DFT results

Q: What does LAK give for a Pd dopant on a Mg site (Pd(Mg)) (site 1 of 2) in trigonal Mg₂SiO₄ (P3̄m1) (1 out of 8)?
A: The net spin moment of the cell is 2 μB and the largest spin moment on one atom is 1.526 μB.

Task: estimate the LMBJ result for a Pt dopant on a Ga site (Pt(Ga)) in wolframite-type GaTaO₄ (P2/c) (1 out of 4).
Answer: net spin moment of the cell 1 μB and largest spin moment on one atom 0.637 μB

Q: What does PBEsol give for a neutral vacant Ga site (Va(Ga)) (site 2 of 3) in orthorhombic gallium aluminum nitride (Ga₅AlN₆) (Pmm2) (cell size N_atoms = 48)?
A: The net spin moment of the cell is 3 μB and the largest spin moment on one atom is 0.498 μB.

Task: estimate the r²SCAN result for a Tl dopant on a Pb site (Tl(Pb)) (3-fold site) in tetragonal lead oxide (Pb₃O₄) (P4₂/mbc) (1 out of 12).
Answer: net spin moment of the cell 1 μB and largest spin moment on one atom 0.137 μB

Q: What does BEEF-vdW give for a Sn dopant on a Ga site (Sn(Ga)) in monoclinic copper cadmium gallium sulfide (CuCd₂GaS₄) (Cm) (1 out of 4) (remark: doubtful)?
A: The net spin moment of the cell is 0.335 μB and the largest spin moment on one atom is 0.062 μB.

Q: What does r²SCAN give for an Au dopant on a Ga site (Au(Ga)) in wurtzite GaN (P6₃mc) (1 out of 18)?
A: The net spin moment of the cell is 2 μB and the largest spin moment on one atom is 0.493 μB.

Q: What does PBEsol give for a Zn dopant on a Ge site (Zn(Ge)) in monoclinic Ge₂N₂O (Cm) (1 out of 12) (remark: doubtful: it relaxed to a cell whose proportions differ from the given one's by over 8%)?
A: The net spin moment of the cell is 2 μB and the largest spin moment on one atom is 0.387 μB.

Q: What does PBEsol give for a Bi dopant on a Pb site (Bi(Pb)) in cubic lead aluminum niobium oxide (Pb₂AlNbO₆) (Fm3̄m) (1 out of 8) (remark: doubtful)?
A: The net spin moment of the cell is 0.482 μB and the largest spin moment on one atom is 0.062 μB.